Relaxed structures from a DFT study of these cases:
- a layer of atomic N on the Al-terminated NiAl(100) surface; 10.6 N atoms/nm²
- subsurface interstitial N under the Al-terminated NiAl(100) surface
- inward diffusion of N at the Al-terminated NiAl(100) surface
- outward diffusion of N at the Al-terminated NiAl(100) surface
- the transition state for diffusion of N into the Al-terminated NiAl(100) surface

They can include metastable forms, forms that only their symmetry keeps from distorting, and reference structures, such as a clean host or a free molecule. Many lattices were held, and may come from another functional. Learned potentials proposed many of the starting structures, and made any amorphous part.

A slab (40 Al, 7 N and 32 Ni atoms), relaxed in rev-vdW-DF2 with the first 24 atoms held:
79
Lattice="8.1419 0 0 0 8.1419 0 0 0 25" pbc="T T F"
Al 2.035 0 5.5
Al 6.106 0 5.5
Al 0 2.035 5.5
Al 4.071 2.035 5.5
Al 2.035 4.071 5.5
Al 6.106 4.071 5.5
Al 0 6.106 5.5
Al 4.071 6.106 5.5
Ni 0 0 6.939
Ni 4.071 0 6.939
Ni 2.035 2.035 6.939
Ni 6.106 2.035 6.939
Ni 0 4.071 6.939
Ni 4.071 4.071 6.939
Ni 2.035 6.106 6.939
Ni 6.106 6.106 6.939
Al 2.035 0 8.379
Al 6.106 0 8.379
Al 0 2.035 8.379
Al 4.071 2.035 8.379
Al 2.035 4.071 8.379
Al 6.106 4.071 8.379
Al 0 6.106 8.379
Al 4.071 6.106 8.379
Ni 0.016 0.007 9.84
Ni 2.043 2.035 9.83
Ni 4.054 4.065 9.84
Ni 8.132 4.077 9.844
Ni 2.031 6.106 9.843
Ni 6.098 6.11 9.826
Ni 4.084 8.136 9.848
Ni 6.112 2.034 9.851
Al 6.137 0.008 11.269
Al 0.007 2.043 11.272
Al 4.089 2.02 11.276
Al 2.01 4.08 11.278
Al 6.07 4.069 11.261
Al 4.052 6.091 11.273
Al 8.138 6.124 11.265
Al 2.071 8.135 11.277
Ni 0.084 0.007 12.732
Ni 2.064 2.033 12.653
Ni 6.126 2.051 12.736
Ni 3.999 4.038 12.737
Ni 8.069 4.116 12.679
Ni 6.094 6.106 12.654
Ni 4.151 8.095 12.743
Ni 1.997 6.116 12.753
Al 4.053 1.99 14.141
Al 0.069 2.06 14.103
Al 6.016 4.155 14.149
Al 4.072 6.05 14.131
Al 6.213 8.088 14.132
Al 2.126 0.052 14.174
Al 1.931 4.07 14.175
Al 8.095 6.123 14.19
Ni 6.17 2.048 15.363
Ni 0.091 0.09 15.517
Ni 3.902 4.014 15.499
Ni 7.968 4.042 15.459
Ni 2.028 6.196 15.457
Ni 4.296 8.006 15.493
Ni 1.989 2.065 15.597
Ni 6.445 6.072 16.071
Al 4.266 1.899 16.899
Al 5.857 4.018 17.09
Al 3.763 5.957 17.231
N 5.085 7.209 17.168
Al 6.436 0.253 17.28
Al 8.022 2.364 17.393
Al 0.466 5.351 17.373
Al 1.794 0.081 17.49
N 6.066 2.15 17.46
N 2.008 6.408 17.524
N 0.052 0.506 17.593
N 4.036 4.153 17.61
N 2.797 1.546 17.895
Al 2.442 3.315 18.134
N 0.702 3.77 18.307

A slab (40 Al, 7 N and 32 Ni atoms), relaxed in rev-vdW-DF2 with the first 24 atoms held:
79
Lattice="8.1419 0 0 0 8.1419 0 0 0 25" pbc="T T F"
Al 2.035 0 5.5
Al 6.106 0 5.5
Al 0 2.035 5.5
Al 4.071 2.035 5.5
Al 2.035 4.071 5.5
Al 6.106 4.071 5.5
Al 0 6.106 5.5
Al 4.071 6.106 5.5
Ni 0 0 6.939
Ni 4.071 0 6.939
Ni 2.035 2.035 6.939
Ni 6.106 2.035 6.939
Ni 0 4.071 6.939
Ni 4.071 4.071 6.939
Ni 2.035 6.106 6.939
Ni 6.106 6.106 6.939
Al 2.035 0 8.379
Al 6.106 0 8.379
Al 0 2.035 8.379
Al 4.071 2.035 8.379
Al 2.035 4.071 8.379
Al 6.106 4.071 8.379
Al 0 6.106 8.379
Al 4.071 6.106 8.379
Ni 4.068 0.001 9.83
Ni 2.037 2.035 9.847
Ni 6.107 2.039 9.84
Ni 0.003 4.07 9.846
Ni 4.067 4.065 9.849
Ni 2.035 6.102 9.832
Ni 6.105 6.106 9.814
Ni 0.007 0.008 9.854
Al 6.107 0.01 11.26
Al 0.003 2.046 11.278
Al 4.075 2.032 11.278
Al 2.035 4.069 11.283
Al 6.102 4.068 11.272
Al 0.006 6.112 11.268
Al 4.061 6.099 11.267
Al 2.043 8.134 11.276
Ni 6.1 6.122 12.633
Ni 2.048 2.016 12.727
Ni 6.106 2.029 12.735
Ni 4.079 4.08 12.742
Ni 8.122 4.109 12.728
Ni 2.032 6.103 12.737
Ni 4.097 8.11 12.711
Ni 8.132 8.138 12.718
Al 0.004 2.044 14.105
Al 4.083 1.989 14.129
Al 2.026 4.071 14.123
Al 6.102 4.14 14.148
Al 2.056 8.117 14.123
Al 4.112 6.123 14.177
Al 8.081 6.139 14.175
Al 6.096 8.09 14.169
Ni 2.044 2.003 15.422
Ni 6.128 2.066 15.431
Ni 4.061 4.042 15.441
Ni 0.012 0.068 15.546
Ni 8.133 4.088 15.47
Ni 2.011 6.113 15.471
Ni 6.071 6.108 15.746
Ni 4.095 8.12 15.712
Al 2.02 0.001 17.028
Al 6.124 0.19 17.051
Al 8.131 2.046 17.143
Al 4.001 1.996 17.165
Al 0.214 5.945 17.245
Al 3.879 5.887 17.23
Al 1.976 3.822 17.341
N 3.878 3.903 17.433
Al 6.073 3.894 17.373
N 0.035 4.016 17.497
N 1.941 1.869 17.552
N 6.107 2.015 17.595
N 2.043 6.245 17.623
N 5.706 5.707 17.777
N 6.694 6.68 17.821

A slab (40 Al, 7 N and 32 Ni atoms), relaxed in rev-vdW-DF2 with the first 24 atoms held:
79
Lattice="8.1419 0 0 0 8.1419 0 0 0 25" pbc="T T F"
Al 2.035 0 5.5
Al 6.106 0 5.5
Al 0 2.035 5.5
Al 4.071 2.035 5.5
Al 2.035 4.071 5.5
Al 6.106 4.071 5.5
Al 0 6.106 5.5
Al 4.071 6.106 5.5
Ni 0 0 6.939
Ni 4.071 0 6.939
Ni 2.035 2.035 6.939
Ni 6.106 2.035 6.939
Ni 0 4.071 6.939
Ni 4.071 4.071 6.939
Ni 2.035 6.106 6.939
Ni 6.106 6.106 6.939
Al 2.035 0 8.379
Al 6.106 0 8.379
Al 0 2.035 8.379
Al 4.071 2.035 8.379
Al 2.035 4.071 8.379
Al 6.106 4.071 8.379
Al 0 6.106 8.379
Al 4.071 6.106 8.379
Ni 0.001 0.007 9.833
Ni 2.037 2.04 9.84
Ni 6.114 2.038 9.843
Ni 0 4.071 9.845
Ni 4.068 4.066 9.845
Ni 2.033 6.105 9.838
Ni 6.106 6.102 9.837
Ni 4.068 8.14 9.816
Al 2.026 0.001 11.269
Al 6.11 0 11.264
Al 0.007 2.038 11.281
Al 4.078 2.033 11.272
Al 2.034 4.075 11.283
Al 6.105 4.069 11.278
Al 0.001 6.117 11.273
Al 4.066 6.097 11.268
Ni 8.128 0.003 12.748
Ni 2.058 2.017 12.72
Ni 6.111 2.008 12.737
Ni 4.077 4.067 12.732
Ni 8.138 4.101 12.727
Ni 2.029 6.127 12.737
Ni 6.102 6.123 12.71
Ni 4.066 8.129 12.661
Al 0.014 2.066 14.123
Al 2.027 4.078 14.124
Al 6.111 4.062 14.127
Al 4.065 6.145 14.144
Al 2.087 0.002 14.15
Al 4.084 1.978 14.15
Al 8.109 6.147 14.172
Al 6.077 8.105 14.164
Ni 4.059 4.055 15.442
Ni 2.049 2.043 15.489
Ni 6.11 1.981 15.464
Ni 0.002 4.107 15.474
Ni 2.023 6.097 15.479
Ni 0.165 0.2 15.631
Ni 5.976 5.961 15.633
Ni 4.152 0.004 15.829
N 7.306 7.018 16.586
Al 2.115 0.061 17.076
Al 6.109 3.934 17.146
Al 3.945 5.992 17.101
Al 4.029 2.113 17.184
Al 0.075 2.165 17.244
Al 2.071 4.026 17.285
Al 6.006 0.133 17.363
N 6.226 2.026 17.541
N 0.03 4.092 17.537
N 4.094 4.06 17.523
N 2.041 2.028 17.626
N 2.068 6.207 17.6
Al 0.198 5.954 17.742
N 7.028 7.091 18.347
